DFT results

Calculations on the H interstitial ($\mathrm{H_{i}}$) in orthorhombic HfO$_{2}$ [Pca2$_{1}$, no. 29] with r2SCAN yield a H–O nearest-neighbour bond length for charge +1 of 0.98 angstrom and a H–Hf nearest-neighbour bond length for charge -1 of 1.92 angstrom.
With r2SCAN, we obtain for substitutional H on the O site (HO) in ceria (CeO$_{2}$) a H–O nearest-neighbour bond length for charge +3 of 0.96 angstrom and a H off-site displacement, q = +3 of 1.96 angstrom.
With r2SCAN, we obtain for the H interstitial ($\mathrm{H_{i}}$) in rutile GeO$_{2}$ a H–O nearest-neighbour bond length for charge +1 of 1.01 angstrom.